First-principles data

BEEF-vdW on rev-vdW-DF2 geometries gives an ordered monolayer of the thiol C12H10S (R-SH → RS* + ½ H2, R = biphenyl-4-yl) on bare Ni(111) substrate (surface density 3.21 molecules per nm², 1 in each cell) (remark: not checked against measurements; uncertain by about 0.2 μB) a change in the ferromagnetic slab's spin moment on coating of -0.6 μB per molecule.